Computed values

Crystal	Case	Functional	Remark	Result
reaction Si2H6* → SiH3SiH2* + H* on Si-terminated IrSi(011) (axes b < a < c) precovered with 2.5 CH2CHCH2 per nm²	1.57 nm² cell	rev-vdW-DF2	the saddle has no imaginary mode on a rigid slab; the saddle is mainly another motion than the bond's breaking	stretched Si-H bond length in the TS geometry (bond breaking) 1.57 angstrom; net charge on the adsorbate at the saddle point (Bader partitioning) 0.02 e; ZPE(TS) − ZPE(reactant state) -0.03 eV
surface reaction SiH$_4$_ad → SiH$_3$_ad + H_ad on Si-terminated NbSi$_2$(10$\bar{1}$2) in the presence of 5.2 coadsorbed I per nm²	1.53 nm² cell	rev-vdW-DF2	the surface itself rearranges; the layer rearranges into a higher form than its reference, and a lower one may exist	stretched Si-H bond length in the TS geometry (bond breaking) 1.98 angstrom; imaginary frequency of the transition state (magnitude, rigid slab) 332 cm⁻¹; net charge on the adsorbate at the saddle point (Bader partitioning) -0.54 e; ZPE(TS) − ZPE(reactant state) -0.03 eV